crystal  space group  case  functional  remark  result
MgYScIn  F-43m  -  r2SCAN+rVV10  -  density of states within about 0.2 eV of the Fermi level 0.704 states/eV per atom; mean Fermi velocity 3.017 10⁵ m/s
InHfF5  Imm2, no. 44  -  r2SCAN  -  static dielectric constant 11.7
Ga4Al2Sb3As3  P-4m2, no. 115  -  r2SCAN  -  density 4.942 g/cm³; mean distance to the nearest neighbour 2.530 Å; lattice constant a 4.184 Å; lattice constant c 17.72 Å; mean distance from the Sb site to its 4 nearest neighbours 2.622 Å
Cs2CaMnBr6  P-3m1  -  r2SCAN+rVV10  -  volume 33.9 Å³ per atom
PbMn2O6  P-31m, no. 162  -  SOGGA  not the ground state  volume 10.7 Å³ per atom
TaRh5  Cmmm  -  r2SCAN+rVV10  -  volume 14.1 Å³ per atom
AuGaTe2  I-42d, no. 122  -  r2SCAN+SOC  -  volume 30.0 Å³ per atom
chalcopyrite MgSiAs2  I-42d  +3% biaxial strain in the (001) plane  SevenNet-l3i5+D3(BJ) (machine-learned potential)  -  volume 23.2 Å³ per atom
MgZnSn2As4  I-4, no. 82  -  evGW0@r2SCAN  -  calculated band gap 1.04 eV
Ti3VC2N2  R-3m, no. 166  -  r2SCAN  -  density of states within about 0.2 eV of the Fermi level 0.387 states/eV per atom
PtSSe  C2/m, no. 12  -  r2SCAN+D3(BJ)  -  lowest optical phonon at the zone centre (negative if imaginary) 100.8 cm⁻¹
Zr2GaP  R-3m, no. 166  -  BLYP  -  volume 20.5 Å³ per atom
BiTeF  P3m1, no. 156  +1.6% strain along [11-20], no Poisson relaxation  HSE06+D3  doubtful: a control may not isolate what it is meant to, or may not be quite as described  calculated smallest direct gap 1.761 eV
POFCl2  P21/c  at 2 GPa  G0W0+BSE  -  binding energy of the lowest direct exciton 2.594 eV; energy of the lowest bright exciton 7.151 eV; refractive index at 589 nm with excitons 1.643
ReAg8  I4/mmm, no. 139  -  HSEsol  -  calculated band gap 0.00 eV
SnPbGe4S2Te4  Cm, no. 8  +3% biaxial strain in (001), no Poisson relaxation  HSE06  -  mean distance to the nearest neighbour 2.785 Å; shortest distance from Sn to its first shell of neighbours 2.639 Å; longest distance from Sn to its first shell of neighbours 2.731 Å